Computed values

AuPb2O2I (space group R-3m) | LAK | direction-averaged hole mass mh (harmonic mean): 1.026 m0